DFT results

## orthorhombic GeSiO$_{4}$ [C222$_{1}$], (110) facet, 14.9 Å thick
r²SCAN results
E$_{surf}$: 1.14 J/m²

## trigonal SrGa$_{2}$H$_{2}$ [P-3m1], (11-20) facet, 6.7 Å thick
SevenNet-0 (machine-learned potential) results
E$_{surf}$: 0.54 J/m²